Sb$_{4}$Se$_{3}$Te$_{3}$, Bi incorporated on the Te sublattice (Bi$_{Te}$) (site 2 of 3) in a sheet, 8.33% Bi by DFT-PBE -> geometric thickness (center to center of the outermost atoms) 7.394 angstrom, average distance from the impurity site to the 3 nearest atoms 3.018 angstrom, relative change in area per atom 0.114 %
ilmenite-type LiAsO$_{3}$, Sn incorporated on the As sublattice (Sn$_{As}$), 12.5% Sn by DFT-r2SCAN -> total spin moment m$_{s}$ of the cell 1 Bohr magnetons, highest spin magnetic moment among all atomic sites 0.088 Bohr magnetons
trigonal Mg$_{3}$Bi$_{2}$, (11-20) slab, 4.7 Å film by DFT-HSE06 -> computed minimum direct band gap 1.496 eV
tetragonal KAgTe [P4/nmm], neutral Te antisite on the Ag site (Te$_{Ag}$), 24-atom cell by DFT (LDA) (remark: doubtful) -> total spin moment m$_{s}$ of the cell 0.091 Bohr magnetons, highest spin magnetic moment among all atomic sites 0.028 Bohr magnetons
hexagonal RuNiAl$_{6}$ [P-6m2], (11-20) slab, 4.2 Å film by PET-OMat-S (machine-learned potential) -> surface energy per unit area 1.26 J/m2
trigonal Nb$_{2}$C [P-3m1] by DFT-PBE -> cell volume per atom 14.2 A^3/atom
rhombohedral PbCdTe$_{2}$ [R-3m], (11-20) slab, 4.4 Å film by DFT-PBE -> E$_{vac}$ − E$_{VBM}$ 4.84 eV
rhombohedral AsFe$_{2}$SbO$_{6}$ [R3m] by revPBE -> highest spin magnetic moment among all atomic sites 3.737 Bohr magnetons